Formula  Case  Functional  Remark  Electron barrier shift (positive for an increase in effective work function) [eV]
interstitial H in a stack of orthorhombic Hf0.5Zr0.5O2 between TiN(111) electrodes  2.6 Å inside the electrode from interface 1, 6.3×10¹³ per cm²  LAK  one site in one model; the oxide holds a little charge at the Fermi level; only its sign was checked against measurements  0.00
O on N's site in a stack of monoclinic HfO$_{2}$(001) between TaN(001) electrodes  4.3 Å inside the electrode from interface 1, at a site bonded to 6 Ta, 7.5×10¹³ per cm²  HSE06  one site in one model; includes a wider rearrangement of the stack; only its sign was checked against measurements  -0.01
interstitial N in a stack of amorphous HfO2 between W(110) electrodes with 6.2 more O per nm²  1.3 Å from the electrode's outer plane at interface 1, 8.8×10¹³ per cm²  LAK  one site in one model; includes a wider rearrangement of the stack; only its sign was checked against measurements  0.12
N on O's site in a stack of orthorhombic Hf0.5Zr0.5O2 between W(001) electrodes with 6.0 more O per nm²  1.3 Å from the electrode's outer plane at interface 2, at a site bonded to 1 Hf + 2 W, 7.5×10¹³ per cm²  HSE06  one site in one model; only its sign was checked against measurements  0.05
oxygen vacancy in a stack of (010)-oriented monoclinic HfO$_{2}$ between two TiN(001) electrodes  2.2 Å from the electrode's outer plane at interface 2, at a site bonded to 4 Hf + 1 Ti, 9.4×10¹³ per cm²  HSE06  one site in one model; only its sign was checked against measurements  0.05
Mo vacancy in a stack of amorphous Al2O3 between Mo(110) electrodes with 6.2 more O per nm²  4.4 Å inside the electrode from interface 1, at a site bonded to 14 Mo, 8.9×10¹³ per cm²  LAK  one site in one model; only its sign was checked against measurements  0.01
H on O's site in a stack of amorphous HfO2 between Ru(0001) electrodes  1.0 Å from the electrode's outer plane at interface 1, at a site bonded to 3 Hf + 1 Ru, 10.5×10¹³ per cm²  HSE06  one site in one model; the defect moves or rebonds away from this site; run without spin; only its sign was checked against measurements  -0.21
vacancy on an O site in a stack of amorphous ZrO$_{2}$ with TiN(001) electrodes on both sides  2.0 Å from the electrode's outer plane at interface 1, at a site bonded to 1 Ti + 3 Zr, 8.6×10¹³ per cm²  LAK  one site in one model; the oxide holds a little charge at the Fermi level; only its sign was checked against measurements  -0.07
amorphous SiO$_{2}$ MIM capacitor with (110)-oriented Mo electrodes, 1.8 added O atoms per nm² and one Mo replaced by Si  in the electrode's outer plane at interface 1, at a site bonded to 6 Mo + 2 O, 8.9×10¹³ per cm²  r2SCAN  one site in one model; includes another atom's leaving its site; includes a wider rearrangement of the stack; only its sign was checked against measurements  -0.02